Computed values

| Crystal | Symmetry | System | Functional | Remark | Result | measured |
|---|---|---|---|---|---|---|
| NaLiHgTe2 | I-4m2 | - | PBEsol | - | mass density 5.723 g cm⁻³; average nearest-neighbor distance 3.003 Å; a-axis lattice constant 4.393 Å; c-axis length 14.61 Å; ⟨d_NN⟩ (Na site, 8-fold coordination) 3.607 Å | - |
| BN | P-6m2 | uniaxial strain ε = +2% along [1-100] | HSE06+BSE | - | binding energy E_b of the lowest-energy direct exciton 0.650 eV; lowest dipole-allowed exciton energy 5.050 eV; BSE refractive index at 589 nm 2.191 | unstrained BN (cubic (zincblende), F-43m): refractive index = 2.117 (at 589 nm, 300 K); unstrained BN (hexagonal, P63/mmc): exciton binding energy = 150 meV (approximate) |
| Ga2AlAs3 | I-4m2 | (001) biaxial strain, ε_∥ = +2.4%, ε_⊥ = 0 | PBEsol | - | frequency of the lowest Γ-point optical mode (negative values denote imaginary frequencies) 74.83 cm⁻¹ | - |
| Sn3Si7 | Cm | - | r2SCAN-L | doubtful: it includes the strain energy of another functional's geometry | formation energy from the elements 0.1 eV per atom | - |
| Rb3ClBr2 | P-3m1 | - | r²SCAN | - | elastic constant C13 12.00 GPa; elastic constant C33 20.38 GPa; elastic constant C44 12.05 GPa; Poisson's ratio (Hill) 0.285; longitudinal wave speed c_L in a polycrystal 2.803 km/s; polycrystalline transverse sound velocity 1.537 km/s | - |
| SiO2 | I4/m | - | PBEsol | - | electron effective mass 0.45 mₑ | SiO2 (amorphous): electron mass = 0.5 m_e (film, tunnelling effective mass, thermally grown thin oxide, Fowler-Nordheim tunnelling) |
| Rb2LaInO4 | P2/m | at the lattice parameters of Rb2LaYO4 | r²SCAN | - | polycrystalline transverse sound velocity 2.473 km/s; Debye temperature from elastic constants 310.8 K | - |
| NiS2 | P-3m1 | - | M06-SX | - | calculated bandgap energy 0.0 eV | NiS2 (vaesite, Pa-3): band gap = 0.27 eV (300 K, approximate value) |
| CrCu5 | Cm | - | PBEsol | - | mass density 8.775 g cm⁻³; average nearest-neighbor distance 2.476 Å; a-axis lattice constant 4.955 Å; unit-cell edge length b 8.415 Å; c-axis length 6.827 Å; conventional-cell β 100.6 deg | - |
| ZrCo2Al | Fm-3m | - | PBEsol+DMFT | - | long-time d-shell moment in the paramagnet (maximum over sites) 0.389 μ_B; instantaneous d-shell moment (maximum over sites) 1.432 μ_B; quasiparticle mass renormalization 1.737 | - |
| LiInC | P63/mmc | - | r²SCAN | - | formation energy from the elements 0.6 eV per atom | - |
| Chevrel-phase NpMo6Se8 | - | - | r²SCAN | - | DOS within ~0.4 eV of E_F 0.444 states/eV per atom; spin polarisation near the Fermi level 39.48 %; maximum site-projected spin moment 3.426 μ_B | - |